First-principles data

rhombohedral YBr3 in R-3, nanosheet, 4 ML
functional: r²SCAN+D3(BJ)
conduction band minimum below the vacuum level: 3.36 eV

rhombohedral In3Au3Sb(11-20) slab in R-3, 8.3 Å thick
functional: HSEsol
vacuum work function: 4.31 eV

tetragonal Ti4CO(110) slab in I41md, 9.9 Å thick
functional: DFT-HSE06
density of electronic states g(E) within roughly 0.2 eV on either side of the Fermi level: 0.517 states/eV per atom

CuNi2Au3Ag3In6 in R3
functional: DFT-PBEsol
formation energy: -0.07 eV per atom

monoclinic Ag3Au(010) slab in C2/m, 4.3 Å thick
functional: r²SCAN+D3(BJ)
remark: doubtful
vacuum work function: 4.51 eV

FePd5Sb in P4/mmm, Co substituting for Fe, 1 in 4
functional: DFT-r2SCAN
density of electronic states g(E) within roughly 0.4 eV on either side of the Fermi level: 0.396 states/eV per atom
spin polarization around the Fermi energy: -3.93 %
net magnetic moment of the simulation cell (spin only): 1.587 Bohr magnetons
largest local spin magnetic moment μ_spin: 3.596 Bohr magnetons

cubic RhSrKH6 in F-43m, neutral native H interstitial, 36-atom simulation cell, with respect to the elemental phases
functional: DFT-HSE06
remark: doubtful: it includes the strain energy of another functional's geometry
ΔE_f: 1.53 eV

hexagonal Mo3Zn2O8 in P63mc
functional: vdW-DF-C09
remark: doubtful: it includes the strain energy of another functional's geometry
formation energy: -1.98 eV per atom